Calculations on tetragonal LuCu2BS4 (I-42m) with a learned potential yield a relative energy ΔE of the most stable other search candidate vs. this crystal (both optimised with a machine-learned potential alone) of -4 meV atom⁻¹.
Calculations on O1-CoO2 (P-3m1) with a learned potential yield a relative energy ΔE of the most stable other search candidate vs. this crystal (both optimised with a machine-learned potential alone) of -89 meV atom⁻¹.